First-principles data

[DFT (PBEsol)] diffusive transport of zirconium along the Σ3[1-10](112) symmetric tilt GB in molybdenum (bcc) (remark: the same calculation in r2SCAN missed its lab check): solute segregation energy from the preferred site in bulk molybdenum (negative for binding) = -0.02 eV